Simulation summary

[PBEsol ΔSCF on r²SCAN+rVV10 geometries] clean (110)-oriented NiAl surface, surface Ni atom (bonded to 6 Al and 4 Ni, and to Si of the adsorbate; 0.2 Å below the adsorbate-free surface's top heavy atom) beside intact adsorbed Si(OEt)4, θ = 1.08 nm⁻² (remark: its lab check passed, but had no case like this; partly dissociated, with a bond stretched by over 18%): BE(Ni 2p3/2) relative to the Fermi edge with single-line experimental calibration = 853.25 eV, EB(Ni 2p3/2) − EB(substrate Ni 2p3/2) = 0.38 eV
[RPBE ΔSCF on r²SCAN+rVV10 geometries] pristine (010) facet of Pnma NiSi (smallest lattice constant b), surface Ni atom (bonded to 5 Si, and to Si of the adsorbate; level with the adsorbate-free surface's top heavy atom) beside reacted Si2H6 (split into H4Si2 (on Ni) and 2 × H (on Si)), θ = 0.89 nm⁻² (remark: its lab check passed, but had no case like this; the thin slab distorts; the surface is metastable, as it has a lower form; its calibration, in a metal, may not carry over; other products may be lower): BE(Ni 2p3/2) relative to the Fermi edge with single-line experimental calibration = 853.27 eV